Simulation summary

We ran r2SCAN+rVV10 shifted to the HSE06 gap on the cesium niobium bromide Cs2NbBr6 (space group Fm-3m) and found that its n∞ is 2.08, its ion-clamped dielectric constant is 4.31, its index of refraction n for 589 nm light is 1.80, its direct absorption onset at α = 1 μm⁻¹ is 1.59 eV, its theoretical E_onset − Eg is 0.16 eV and its direct absorption onset at α = 10 μm⁻¹ is 1.59 eV.

When the barium manganese bromide BaMnBr4 (space group I41/amd) is calculated with r2SCAN+U+rVV10 shifted to the HSE06 gap, the n∞ is 1.74, the ion-clamped dielectric constant is 3.01, the index of refraction n for 589 nm light is 1.77, the zero-frequency electronic birefringence Δn(0) is 0.041, the double refraction for 589 nm light is 0.045 and the reciprocal dispersive power is 31.

We ran r2SCAN+U shifted to the HSE06 gap on the uranium vanadium oxide UV2O6 (space group P42/mnm) and found that its n∞ is 2.56, its ion-clamped dielectric constant is 6.58, its index of refraction n for 589 nm light is 2.89, its zero-frequency electronic birefringence Δn(0) is 0.098, its double refraction for 589 nm light is 0.448 and its direct absorption onset at α = 1 μm⁻¹ is 1.89 eV.

When the lithium yttrium plutonium telluride Li3YPu2Te6 (space group C2/m) is calculated with r2SCAN+rVV10 shifted to the HSE06 gap, the n∞ is 2.72, the ion-clamped dielectric constant is 7.38, the index of refraction n for 589 nm light is 3.07, the zero-frequency electronic birefringence Δn(0) is 0.176, the double refraction for 589 nm light is 0.245 and the direct absorption onset at α = 1 μm⁻¹ is 1.88 eV.

When Pb2SCl2 (space group P-3m1) is calculated with r2SCAN+rVV10 shifted to the HSE06 gap, the n∞ is 2.52, the ion-clamped dielectric constant is 6.33, the index of refraction n for 589 nm light is 2.72, the zero-frequency electronic birefringence Δn(0) is 0.126, the double refraction for 589 nm light is 0.148 and the direct absorption onset at α = 1 μm⁻¹ is 2.93 eV.

When the potassium iron chromium oxide KFeCr2O8 (space group C2/m) is calculated with r2SCAN+U shifted to the HSE06 gap, the n∞ is 2.09, the ion-clamped dielectric constant is 4.35, the index of refraction n for 589 nm light is 2.21, the zero-frequency electronic birefringence Δn(0) is 0.054, the double refraction for 589 nm light is 0.081 and the reciprocal dispersive power is 10.

When monoclinic Rb2KInF6 is calculated with r2SCAN shifted to the HSE06 gap, the n∞ is 1.42, the ion-clamped dielectric constant is 2.03, the index of refraction n for 589 nm light is 1.43, the zero-frequency electronic birefringence Δn(0) is 0.001, the double refraction for 589 nm light is 0.001 and the reciprocal dispersive power is 93.

When UGeTe4 (space group Cmc21) is calculated with r2SCAN+rVV10 shifted to the HSE06 gap, the n∞ is 3.37, the ion-clamped dielectric constant is 11.4, the index of refraction n for 589 nm light is 4.07, the zero-frequency electronic birefringence Δn(0) is 0.374, the double refraction for 589 nm light is 0.885 and the direct absorption onset at α = 1 μm⁻¹ is 1.31 eV.